Calculated properties

| Compound | Case | Method | Remark | Result |
|---|---|---|---|---|
| bare Cu(111) | reaction Co(CO)3(NO) → Co(CO)3* + NO* at a full inhibitor layer of aniline (bound by aniline → C6H6N* + ½ H2; 5.4 per nm²), 1.48 nm² cell, gas at 10 Pa | transition-state theory on optB88-vdW//r2SCAN+rVV10 | not checked against measurements; a structure isn't fully relaxed; a surface atom is drawn up, over an unknown barrier; from a constrained structure, not a true saddle; the final products' energy is unknown; with estimated vibrations | log10 of the net rate per site in s⁻¹, ignoring competing reactions (150 °C) -61.1; log10 of the net rate per site in s⁻¹, ignoring competing reactions (250 °C) -49.5; log10 of the net rate per site in s⁻¹, ignoring competing reactions (350 °C) -41.6 |
| amorphous SiO2 surface bearing 4.1 OH groups per nm² | reaction O-H* + Ru(tmm)(CO)3 → O-Ru(CO)3(tmm·H)* (Ru(tmm)(CO)3 = tricarbonyl(trimethylenemethane)ruthenium) at a full inhibitor layer of (dimethylamino)dimethyl(octyl)silane (bound by SiMe2(nOct)(NMe2) + H* → SiC10H23* + C2H7N; 2.8 per nm²), less one molecule per cell,, at a gas pressure of 10 Pa, in a 1.45 nm² simulation cell | transition-state theory on HSE06-D3(BJ)//r2SCAN+rVV10 | not checked against measurements; one patch of a glass that a learned potential made; the reference layer relaxed to a lower form; the slab has a lower form; with estimated vibrations | Arrhenius activation energy of the reaction from the adsorbed state (250 °C) 1.62 eV; log10 of the rate constant of the reaction from the adsorbed state in s⁻¹ (250 °C) -3.6; log10 of the reverse rate constant in s⁻¹ (250 °C) 0.2; log10 of the forward rate per site in s⁻¹, ignoring the reverse reaction (250 °C) -11.7 |